Calculations on GaFe3Mn3As in P-4m2 with GGA-PBEsol yield a V/N of 12 Å^3/atom. Calculations on Cd4SSeTe2 in R3m with r²SCAN yield a V/N of 31 Å^3/atom. Calculations on MoSiC2 in P63mc with PET-OMAD-S (machine-learned potential) yield a V/N of 11 Å^3/atom. With SevenNet-l3i5 (machine-learned potential), we obtain for Si3Ge2Sn in P3m1 a V/N of 24 Å^3/atom.